amorphous SiO2 with 4.1×10¹⁴ OH/cm², reaction O-H* + RuO4 → O-RuO3(OH)* at a full inhibitor layer of butanoic acid (bound by nPrCOOH + OH* → C4H7O2* + H2O; 3.4 per nm²), less one molecule per cell,, in-plane cell area 1.45 nm², pressure of the gas 10 Pa by transition-state theory on rev-vdW-DF2//r2SCAN+rVV10 (remark: not checked against measurements; one patch of a glass that a learned potential made; the product can fall back, so it assumes a further step that takes 1 s; the slab has a lower form; with estimated vibrations) -> log10(net TOF / s⁻¹) at 150 °C, without competing reactions -21.9, log10(net TOF / s⁻¹) at 250 °C, without competing reactions -20.1, log10(net TOF / s⁻¹) at 350 °C, without competing reactions -18.8
amorphous Si3N4, surface groups: 4.3 NH2/nm² + 4.3 NH/nm², reaction N-H* + CoCp(CO)2 → N-Co(CO)2* + CpH (CoCp(CO)2 = dicarbonyl(cyclopentadienyl)cobalt), in-plane cell area 1.16 nm², pressure of the gas 10 Pa by transition-state theory on ωB97M-V//r2SCAN+rVV10 (remark: r2SCAN+rVV10 missed its lab check on sticking probabilities; its edge-sharing tetrahedra may be unusually reactive; one patch of a glass that a learned potential made; the slab has a lower form; with estimated vibrations) -> log10(net TOF / s⁻¹) at 150 °C, without competing reactions -17.5, log10(net TOF / s⁻¹) at 250 °C, without competing reactions -14.6, log10(net TOF / s⁻¹) at 350 °C, without competing reactions -12.7, log10(net TOF / s⁻¹) at 450 °C, without competing reactions -11.2
amorphous HfO2 with 6.7×10¹⁴ OH/cm², reaction O-H* + Hf(NMe2)4 → O-Hf(NMe2)3* + HNMe2 (Hf(NMe2)4 = tetrakis(dimethylamido)hafnium) at a full inhibitor layer of 3-hexyne (bound by hexyne + H* → C6H11*; 2.5 per nm²), in-plane cell area 1.19 nm², pressure of the gas 10 Pa by transition-state theory on ωB97M-V//r2SCAN+rVV10 (remark: not checked against measurements; a surface atom is drawn up, over an unknown barrier; an unconfirmed saddle; one patch of a glass that a learned potential made; the top may be a constrained point on the way into the layer; with estimated vibrations) -> log10(net TOF / s⁻¹) at 150 °C, without competing reactions -14.1, log10(net TOF / s⁻¹) at 250 °C, without competing reactions -12.5, log10(net TOF / s⁻¹) at 350 °C, without competing reactions -11.4
clean (0001) facet of Ru, reaction Hf(OtBu)4 → C16H35HfO4* + H* (by C-H scission; Hf(OtBu)4 = tetrakis(tert-butoxo)hafnium) at a full inhibitor layer of bis(dimethylamino)dimethylsilane (bound by SiMe2(NMe2)2 → SiC6H17N2* + ½ H2; 1.9 per nm²), in-plane cell area 1.57 nm², pressure of the gas 10 Pa by transition-state theory on rev-vdW-DF2//r2SCAN+rVV10 (remark: not checked against measurements; assumes that the H is carried off; the inhibitors move aside, over an unknown barrier; with estimated vibrations) -> log10(net TOF / s⁻¹) at 150 °C, without competing reactions -20.6, log10(net TOF / s⁻¹) at 250 °C, without competing reactions -17.8, log10(net TOF / s⁻¹) at 350 °C, without competing reactions -15.8
clean (110) facet of W, reaction HfCp2Me2 → Hf(C5H5)2Me* + Me* (HfCp2Me2 = bis(cyclopentadienyl)dimethylhafnium) at a full inhibitor layer of acetylacetone (enol) (bound by Hacac → C5H7O2* + ½ H2; 2.7 per nm²), in-plane cell area 1.48 nm², pressure of the gas 10 Pa by transition-state theory on optB88-vdW//r2SCAN+rVV10 (remark: not checked against measurements; a product has no bond to the surface, and might desorb; from a constrained structure, not a true saddle; other bonds change too; the inhibitors move aside, over an unknown barrier; with estimated vibrations) -> log10(net TOF / s⁻¹) at 150 °C, without competing reactions -22.1, log10(net TOF / s⁻¹) at 250 °C, without competing reactions -18.7, log10(net TOF / s⁻¹) at 350 °C, without competing reactions -16.5
clean (111) facet of Cu, reaction C4H10O3P* → C4H10O2P* + O* at a full inhibitor layer of butylphosphonic acid (bound by BuPO3H2 → PC4H10O3* + ½ H2; 5.4 per nm²), simulation cell cross-section 1.48 nm² by transition-state theory on r2SCAN+rVV10 (remark: this method missed its lab check on layers' densities and losses; faster ways of decomposing weren't searched; other bonds change too; the product can fall back, so it assumes a further step that takes 1 s; the products may lie far above their lowest places) -> log10(net TOF / s⁻¹) at 150 °C, without competing reactions -24.3, log10(net TOF / s⁻¹) at 250 °C, without competing reactions -19.6, log10(net TOF / s⁻¹) at 350 °C, without competing reactions -16.5, log10(net TOF / s⁻¹) at 450 °C, without competing reactions -14.2
amorphous Al2O3 with 7.2×10¹⁴ OH/cm², reaction [C2H3O2]* + Mo(CO)6 → [C2H3O2]Mo(CO)5* + CO at a full inhibitor layer of acetic acid (bound by AcOH + OH* → C2H3O2* + H2O; 5.4 per nm²), less one molecule per cell,, in-plane cell area 1.11 nm², pressure of the gas 10 Pa by transition-state theory on rev-vdW-DF2//r2SCAN+rVV10 (remark: not checked against measurements; one patch of a glass that a learned potential made; the reference layer relaxed to a lower form; the slab has a lower form; with estimated vibrations) -> log10(net TOF / s⁻¹) at 150 °C, without competing reactions -9.4, log10(net TOF / s⁻¹) at 250 °C, without competing reactions -7.6, log10(net TOF / s⁻¹) at 350 °C, without competing reactions -6.4
clean (110) facet of Mo, reaction MoF6 → MoF4* + F* + F*, in-plane cell area 1.12 nm², pressure of the gas 10 Pa by transition-state theory on optB88-vdW//r2SCAN+rVV10 (remark: r2SCAN+rVV10 missed its lab check on sticking probabilities; an upper limit; no saddle was found) -> log10(net TOF / s⁻¹) at 150 °C, without competing reactions 4.2, log10(net TOF / s⁻¹) at 250 °C, without competing reactions 4.2, log10(net TOF / s⁻¹) at 350 °C, without competing reactions 4.2, log10(net TOF / s⁻¹) at 450 °C, without competing reactions 4.1